trirutile MgBi2O6, Bi-site Au (Au(Bi)), 1 in 8
functional: optB88-vdW
calculated electronic gap between occupied and empty levels: 0.065 eV

tetragonal MgAg2GeTe4 [I-42m]
functional: HSE06
calculated electronic gap between occupied and empty levels: 0.788 eV

Ga4Al2PSb5 [P3m1], Ge substituting for Ga (site 4 of 4), 1 in 12
functional: r²SCAN+rVV10
calculated electronic gap between occupied and empty levels: 0.000 eV

hexagonal Ta5Nb2N7 [P-6m2]
functional: HISS+SOC
calculated electronic gap between occupied and empty levels: 0.029 eV

In4Ga3AlSb8 [Cm], Si substituting for Ga (site 2 of 3), 1 in 6
functional: LDA
calculated electronic gap between occupied and empty levels: 0.000 eV

cubic Nb3Al2C [P4132], C-site N (N(C)), 1 in 4
functional: HSE06
calculated electronic gap between occupied and empty levels: 0.000 eV

rhombohedral ordered Mg0.25Hg0.25Zn0.5Te [R3m], Zn-site Al (Al(Zn)) (site 2 of 2), 1 in 8
functional: PBEsol
calculated electronic gap between occupied and empty levels: 0.000 eV

triclinic silver orthoarsenate [P-1], O-site Se (Se(O)) (2-fold site), 1 in 16
functional: PBEsol
calculated electronic gap between occupied and empty levels: 0.138 eV

tetragonal Ag2CdGeTe4 [I-4], neutral Cd-on-Ge antisite (Cd(Ge)), 32-atom cell
functional: HSE06
calculated electronic gap between occupied and empty levels: 0.000 eV

monoclinic ordered In0.125Ga0.875As [Pm], neutral vacant As site (Va(As)) (site 8 of 8), 32-atom cell
functional: HSE06
calculated electronic gap between occupied and empty levels: 0.000 eV

InGa5As3Sb3 [Pm], Pb substituting for Ga (site 5 of 5), 1 in 10
functional: HSE06
calculated electronic gap between occupied and empty levels: 0.000 eV

monoclinic ScBr2I [C2/m], Sc-site Zr (Zr(Sc)), 1 in 8
functional: HISS
calculated electronic gap between occupied and empty levels: 2.040 eV
net magnetic moment of the simulation cell (spin only): 1 μ_B
largest single-site spin moment (m_max): 0.644 μ_B

cubic Ir3In7 [Im-3m], neutral Ir-on-In antisite (Ir(In)) (7-fold site), 40-atom cell
functional: HSE06
remark: doubtful
calculated electronic gap between occupied and empty levels: 0.092 eV
net magnetic moment of the simulation cell (spin only): 3.999 μ_B

rhombohedral Ba3W2O9 [R-3c], W-site Ir (Ir(W)), 1 in 4
functional: HSE06
calculated electronic gap between occupied and empty levels: 2.537 eV
net magnetic moment of the simulation cell (spin only): 3 μ_B
largest single-site spin moment (m_max): 1.497 μ_B

InYAl2N4 [P3m1], neutral Y vacancy, under +3% of biaxial strain in the (0001) plane (on the ordered crystal's own axes), 32-atom cell
functional: HSE06
calculated electronic gap between occupied and empty levels: 0.770 eV
largest single-site spin moment (m_max): 0.533 μ_B

orthorhombic ordered Pb2SnS1.5Se1.5 [Pmm2], Sn-site Ga (Ga(Sn)) (next to 4 S and 2 Se), 1 in 4
functional: HSE06
calculated electronic gap between occupied and empty levels: 0.000 eV

In4Al2As5Sb [P3m1]
functional: WC
calculated electronic gap between occupied and empty levels: 0.000 eV

Rb2KTlBr4 [P2/m], Te substituting for Br (next to 2 K, 3 Rb and 1 Tl), 1 in 16
functional: LC-ωPBE
calculated electronic gap between occupied and empty levels: 6.430 eV
net magnetic moment of the simulation cell (spin only): 1 μ_B
largest single-site spin moment (m_max): 0.546 μ_B

chalcopyrite cadmium tin diarsenide, Cd-site Zn (Zn(Cd)), 1 in 8
functional: PBEsol
calculated electronic gap between occupied and empty levels: 0.000 eV

tetragonal Al3P2As [P-4m2], neutral vacant Al site (Va(Al)) (site 2 of 4), 48-atom cell
functional: LDA
calculated electronic gap between occupied and empty levels: 0.000 eV

Pb5Sn2Se7 [P-1], Bi substituting for Sn, 1 in 4
functional: r²SCAN
calculated electronic gap between occupied and empty levels: 0.000 eV

trigonal In2GaSb3 [P3m1], Ga-site B (B(Ga)) (site 1 of 2), 1 in 8
functional: HSE06
calculated electronic gap between occupied and empty levels: 0.000 eV

stannite Cu2ZnGeTe4, Zn-site Ir (Ir(Zn)), 1 in 5
functional: SCAN+rVV10
calculated electronic gap between occupied and empty levels: 0.000 eV

rhombohedral ordered CoGe0.375Si0.625 [R3]
functional: HSE06
calculated electronic gap between occupied and empty levels: 0.000 eV